Calculated properties

Formula & Space group & System & Theory & Remark & Result & experiment \\
\hline
ordered Cd0.5Zn0.5Se & P3m1, no. 156 & - & PET-OMat-S (machine-learned potential) & - & atomic volume 26.7 A^3/atom & - \\
HfSr2GeO6 & Fm-3m, no. 225 & - & PBEsol+U & - & lowest optical-branch frequency at the BZ center (negative for an imaginary mode) -103.2 cm^-1 & - \\
hexagonal FeTe & - & +0.5% uniaxial strain along [0001] & DFT (PBEsol) & - & electronic DOS in a window of about ±0.2 eV centered on the Fermi energy 0.844 states/eV per atom; mean magnitude of the group velocity on the Fermi surface 3.464 10⁵ m/s; electron spin polarization in an energy window around E_F -9.46 %; highest spin magnetic moment among all atomic sites 1.501 Bohr magnetons; E_strain 0.261 meV atom⁻¹; uniaxial stress σ (positive in tension) 0.896 GPa & unstrained FeTe (P4/nmm): ordered moment = 2.3 μB (for Fe, approximate) \\
WZ GaAs & - & - & DFT-LDA & - & bulk modulus B 74 GPa & GaAs (phase not stated): bulk modulus = 76.9 GPa (77 K) \\
VMoS2Se2 & P-6m2, no. 187 & -1.2% biaxial strain in the (0001) plane & PBE+D3(BJ) & - & atomic volume 17.8 A^3/atom & - \\
MgZnSSe & P3m1 & - & r2SCAN meta-GGA & - & hole eff. mass (directional harmonic avg.) 0.462 m_e & - \\
WMoO6 & P4mm & - & DFT (PBE) & doubtful: it includes the strain energy of another functional's geometry & formation energy -2.03 eV per atom & - \\
L10 AuAg & - & -1% uniaxial strain along [100] & EAM (force field) & - & atomic volume 16.7 A^3/atom & - \\